silver manganese fluoride AgMnF5 [C2/c] | DFT (r2SCAN) | formation energy per atom -2.23 eV/atom
lanthanum magnesium hydride LaMg2H7 [P41212] | DFT (r2SCAN) | formation energy per atom -0.42 eV/atom